S diffusion along the Σ7 (21-30)[0001] symmetric tilt grain boundary in hcp Ru was studied in RPBE (remark: the same calculation in r2SCAN missed its lab check; may depend on the cell's width), where its migration barrier of the S interstitial or interstitialcy (along [4-510]) equals 2.98 eV.